Computed values

| compound | case | functional | remark | average bond length at the Ti sites [Å] | effective number of neighbours coordinating titanium | average bond length at the Si sites [Å] | effective number of neighbours coordinating silicon |
|---|---|---|---|---|---|---|---|
| brookite (TiO2)_8 containing 3 substitutional Si at Ti positions | SG P1, 1 SQS cell, unstressed | r2SCAN+rVV10 | not checked against measurements; the brookite cell's phonons weren't tested | 1.931 | 5.8 | 1.797 | 5.9 |